crystal, system, method, shortest C–Ir bond length between adsorbate and surface [Å], intramolecular C–H bond length of the adsorbed species [Å], C–C bond distance in the adsorbate [Å]
C₂H₄ on Zn-precovered Ir(111) (9.7 Zn/nm²), supercell area of 1.03 nm², rev-vdW-DF2, 2.15, 1.10, 1.50